Crystal	Case	Theory	Remark	Quadrupole coupling C_Q of ⁷¹Ga [MHz]
low-density a-InGaZnO₄ (ρ = 4.75 g/cm³)	Ga atom (bonded to 4 O at 1.77 to 1.89 Å), quenched sample no. 3, free of defects	LAK on r2SCAN geometries	such values missed their lab check; a learned potential made the glass	-22.4